Calculated properties

Crystal & System & Functional & Remark & Electric quadrupole coupling constant C_Q of the O-17 nucleus [MHz] \\
\hline
InGaZnO4 quenched into the amorphous state at 3 K ps⁻¹ & O atom (bonded to 2 In and 2 Ga; 3.96 Å from the defect) at an O vacancy holding two H (charge +2; as one H on metal and a hydroxyl; the missing O was bonded to 2 In and 2 Zn; nearest metals In at 2.1 Å, In at 2.1 Å, Zn at 2.2 Å, Zn at 2.5 Å and Ga at 3.4 Å) & LAK on r2SCAN geometries & such values missed their lab check; a learned potential made the glass & -2.20 \\
In-Zn-O in the amorphous phase (In:Zn at. ratio 1:5) & O atom (bonded to 1 In and 3 Zn; 2.87 Å from the defect) at an O vacancy (charge +2; the missing O was bonded to 2 In and 2 Zn; nearest metals Zn at 2.0 Å, In at 2.4 Å, Zn at 2.6 Å, In at 2.9 Å and Zn at 3.3 Å) & HSE06 on r2SCAN geometries & such values missed their lab check; a learned potential made the glass & -3.28 \\
In-Zn-O in the amorphous phase (In:Zn at. ratio 5:1) & O atom (bonded to 3 In and 1 Zn; 3.72 Å from the defect) at an O vacancy holding one H (charge +1; as H on metal; the missing O was bonded to 2 In and 1 Zn; nearest metals Zn at 1.9 Å, In at 2.2 Å, In at 2.5 Å, Zn at 3.2 Å and In at 3.2 Å) & LAK on r2SCAN geometries & such values missed their lab check; a learned potential made the glass; the sign means little, as η is near 1 & -3.03 \\
In-Zn-O in the amorphous phase (In:Zn at. ratio 1:3) & O atom (bonded to 4 Zn; 2.65 Å from the defect) at interstitial H (charge -1; as a hydroxyl; nearest metals Zn at 2.5 Å, Zn at 2.6 Å, Zn at 2.7 Å, Zn at 2.7 Å and In at 2.9 Å) & LAK on r2SCAN geometries & such values missed their lab check; a learned potential made the glass; it may ionize in a larger cell; metals trap two of the electrons, and in HSE06 such forms are almost never as stable as charge +1; includes a lasting rearrangement of the glass & 1.19 \\